| crystal | symmetry | system | functional | result |
|---|---|---|---|---|
| H-type La2Si2O7 | - | -0.8% [010] uniaxial strain | r²SCAN | E(ε) − E(0) 0.410 meV atom⁻¹; stress along the uniaxial loading direction (positive for tension) -1.249 GPa |
| rhombohedral Y3Pd2Al7 | R-3m | -1% [0001] uniaxial strain | MACE-MPA-0 (machine-learned potential) | E(ε) − E(0) 0.798 meV atom⁻¹; stress along the uniaxial loading direction (positive for tension) -1.363 GPa |
| rhombohedral Cd3Be2Se4Te | R3m | +3% strain along [0001], no Poisson relaxation | r²SCAN | E(ε) − E(0) 8.261 meV atom⁻¹; stress along the uniaxial loading direction (positive for tension) 3.423 GPa |
| monoclinic CdSnAsSb | Cc | -2% [001] uniaxial strain | GGA-PBEsol | E(ε) − E(0) 2.362 meV atom⁻¹; stress along the uniaxial loading direction (positive for tension) -1.169 GPa |
| trigonal Cu6Hf2TaAs6 | P-31m | under biaxial strain of +3% in the (11-20) plane, other dimensions fixed | PET-OMAD-S (machine-learned potential) | E(ε) − E(0) 23.11 meV atom⁻¹; avg. in-plane stress (+ = tension) 6.977 GPa |
| monoclinic ordered Cd0.8Hg0.2Te0.4Se0.6 | Cm | -1.5% (100) biaxial strain | r²SCAN | E(ε) − E(0) 3.554 meV atom⁻¹; avg. in-plane stress (+ = tension) -1.117 GPa |
| cubic TiS2 | Fd-3m | -0.8% [001] uniaxial strain | WC | E(ε) − E(0) 0.208 meV atom⁻¹; stress along the uniaxial loading direction (positive for tension) -0.460 GPa |
| Ca2Nb2O7 | C2/m | -2% biaxial strain in the (001) plane | MACE-MPA-0 (machine-learned potential) | E(ε) − E(0) 4.061 meV atom⁻¹; avg. in-plane stress (+ = tension) -1.988 GPa |